AM05 gives HfZrNiGeSi (#8) a density of states N(E) averaged over approximately E_F ± 0.4 eV of 0.519 states/eV per atom.
HSE06 predicts that a slab cut parallel to the (100) plane of HfPt2Cu (film thickness ca. 8 Å, Miller indices {110} in the underlying tetragonal lattice, Ag substitution at the outermost Cu positions) has a computed E_g of 0.00 eV.